Formula	Space group	System	Method	Remark	Calculated band gap [eV]
tetragonal YMn2Pb2	I4/mmm, No. 139	-	BEEF-vdW	not the ground state	0.0
LaCu4Pd	F-43m	on the lattice of LaPt4Pd	GGA-PBEsol	-	0.0